| compound | symmetry | system | theory | remark | density of states within about 0.4 eV of the Fermi level [states/eV per atom] |
|---|---|---|---|---|---|
| hexagonal Hf6Sn2Ge | P-62m | - | TM | - | 0.427 |
| cubic ZrSc3N4 | Pm-3m | C dopant on a N site (C_N) (next to 6 Sc), on 1 of 16 sublattice sites | r²SCAN | doubtful | 0.136 |
| orthorhombic Sc5SbBi4 | Immm | - | OFR2 | - | 0.196 |
| ZrTiPd14 | P4/mmm | neutral Pd vacancy (site 5 of 5), 32-atom cell | HISS | - | 0.431 |